r²SCAN run on PbSb2O6-type SrSb2O6 (P-31m), at 300 K finished: median heat-carrier speed in the least thermally conductive direction = 1.7 km s⁻¹, median phonon lifetime (heat-carrying modes, minimum-κ direction) = 15 ps